Computed values

[r2SCAN+rVV10] rhombohedral BiSb₃Te₃ (#160): shear modulus = 22 GPa, Young's modulus = 54 GPa
[r²SCAN] cubic Pr₂Ti₂O₇ (#227): shear modulus = 100 GPa, Young's modulus = 257 GPa
[r²SCAN] LuVO₃ perovskite: shear modulus = 95 GPa, Young's modulus = 246 GPa
[r²SCAN] monoclinic MgAl₁₀O₁₆ (#8): shear modulus = 111 GPa, Young's modulus = 282 GPa
[r²SCAN] Sc3Bi2Se (Fddd): shear modulus = 41 GPa, Young's modulus = 103 GPa
[r²SCAN] Sr6YSc(BO3)6 (R-3): shear modulus = 46 GPa, Young's modulus = 116 GPa
[r²SCAN] monoclinic BaCu₃As₂ (#12): shear modulus = 30 GPa, Young's modulus = 78 GPa
[r2SCAN+rVV10] orthorhombic BaIn (#63): shear modulus = 18 GPa, Young's modulus = 45 GPa
[r2SCAN+rVV10] monoclinic VSCl (#12): shear modulus = 20 GPa, Young's modulus = 51 GPa
[r²SCAN] monoclinic Hf₂CuGe₂ (#12): shear modulus = 79 GPa, Young's modulus = 201 GPa
[r2SCAN+rVV10] orthorhombic Ca₃Sn₂O₇ (#36): shear modulus = 71 GPa, Young's modulus = 185 GPa
[r2SCAN+rVV10] HfTa2Te6 (C2/m): shear modulus = 21 GPa, Young's modulus = 52 GPa
[r²SCAN] orthorhombic Sr₂AuGe₃ (#69): shear modulus = 41 GPa, Young's modulus = 99 GPa
[GGA-PBEsol] orthorhombic Ni₂AlGe₃ (#20): shear modulus = 79 GPa, Young's modulus = 197 GPa
[r²SCAN] monoclinic LuMoO₄ (#15): shear modulus = 77 GPa, Young's modulus = 202 GPa
[r²SCAN] orthorhombic La₃Al₂ (#71): shear modulus = 27 GPa, Young's modulus = 67 GPa